DFT results

According to rev-vdW-DF2, a supported Co3 cluster on SiO2(101) in the α-cristobalite phase (NH2 density 4.9 nm⁻²) (without surface reaction) (remark: the same calculation in r2SCAN+rVV10 missed its lab check; may include a change of the surface itself; the surface is metastable, as it has a lower form; the flat form isn't level) has an energy of the heaped or upright form less the flat-lying form of 0.11 eV. At the PBEsol level, a 3-atom Mg cluster on bare InP(110) (unreacted with the surface) (remark: the same calculation in r2SCAN+rVV10 missed its lab check; may include a change of the surface itself; the flat form isn't level) shows an energy of the heaped or upright form less the flat-lying form of 1.57 eV. At the RPBE level, 4-atom Re cluster on the Mo(110) surface (without surface reaction) (remark: the same calculation in r2SCAN+rVV10 missed its lab check) shows an energy of the heaped or upright form less the flat-lying form of 1.84 eV. At the rev-vdW-DF2 level, Nb4 cluster on freestanding monolayer MoS2 with one in 16 top S atoms missing (without surface reaction) (remark: the same calculation in r2SCAN+rVV10 missed its lab check; rests on an intact structure that is metastable against reacting with the surface; the flat form isn't level) shows an energy of the heaped or upright form less the flat-lying form of 0.49 eV. At the r2SCAN+rVV10 level, 5-atom In cluster on the Rh(111) surface (without surface reaction) (remark: this method missed its lab check; the program warned about an electronic state; the slab's magnetism may be an artefact) shows an energy of the heaped or upright form less the flat-lying form of 1.20 eV. According to r2SCAN+rVV10, 4-atom Fe cluster on the Cu(111) surface (without surface reaction) (remark: this method missed its lab check) has an energy of the heaped or upright form less the flat-lying form of 0.56 eV. At the rev-vdW-DF2 level, a cluster of 2 iridium atoms on the (0001) face of α-Al2O3 fluorinated with 15.3 bridging fluorine atoms per square nanometer (without surface reaction) (remark: the same calculation in r2SCAN+rVV10 missed its lab check) shows an energy of the heaped or upright form less the flat-lying form of -0.10 eV. According to rev-vdW-DF2, Re_5 on monolayer h-BN (without surface reaction) (remark: the same calculation in r2SCAN+rVV10 missed its lab check; the program warned about an electronic state; the flat form may be barely stable, or a saddle) has an energy of the heaped or upright form less the flat-lying form of -2.74 eV. According to RPBE, 6-atom Sn cluster on the Ag(111) surface (without surface reaction) (remark: the same calculation in r2SCAN+rVV10 missed its lab check) has an energy of the heaped or upright form less the flat-lying form of 0.08 eV. At the r2SCAN+rVV10 level, a 1T-PtSe2-monolayer-supported Re2 cluster (without surface reaction) (remark: this method missed its lab check; rests on an intact structure that is metastable against reacting with the surface) shows an energy of the heaped or upright form less the flat-lying form of -0.38 eV. At the PBEsol level, Zn2 cluster adsorbed on clean GaN(10-10) (without surface reaction) (remark: the same calculation in r2SCAN+rVV10 missed its lab check) shows an energy of the heaped or upright form less the flat-lying form of 0.54 eV. According to rev-vdW-DF2, Nb_2 cluster on monolayer WS2 (without surface reaction) (remark: the same calculation in r2SCAN+rVV10 missed its lab check) has an energy of the heaped or upright form less the flat-lying form of 1.11 eV.